Calculated properties

formula & case & method & remark & ¹¹⁵In hyperfine tensor average (Axx + Ayy + Azz)/3 [MHz] & ¹¹⁵In HFCC (smallest-magnitude principal component) [MHz] & ¹¹⁵In HFCC (intermediate-magnitude principal component) [MHz] & principal hyperfine parameter Aii of ¹¹⁵In (largest in magnitude) [MHz] \\
\hline
amorphous phase of InGaZnO4 (270 K/ps quench) & In atom (neighbours O at 2.07, 2.15, 2.15, 2.20, 2.23 and 2.31 Å; nearest metal Ga at 2.99 Å; 4.33 Å from the defect) at interstitial H (charge 0; as H on metal; nearest metals Zn at 1.7 Å, Zn at 1.9 Å, In at 2.7 Å, Ga at 2.9 Å and Ga at 3.1 Å) & HSE06 on r2SCAN geometries & a learned potential made the glass; the structure isn't a minimum in HSE06; this method's Ga and In couplings were 30 to 70% too small in two measured radicals; the isotropic part lacks core polarization; this form is never the stable one in HSE06 & -27.2 & -23.4 & -29.0 & -29.3 \\
amorphous 2:1:2 indium-gallium-zinc oxide & In atom (neighbours O at 2.07, 2.09, 2.14, 2.25 and 2.29 Å; nearest metal Ga at 3.02 Å; 5.42 Å from the defect) at an O vacancy (charge +1; the missing O was bonded to 2 In, 1 Ga and 1 Zn; nearest metals Ga at 1.8 Å, Zn at 1.9 Å, In at 2.7 Å, In at 2.7 Å and Zn at 3.3 Å) & r2SCAN & not checked against measurements; a learned potential made the glass; this method's Ga and In couplings were 30 to 70% too small in two measured radicals; the isotropic part lacks core polarization; this form is never the stable one in HSE06 & 38.5 & 37.8 & 38.4 & 39.3 \\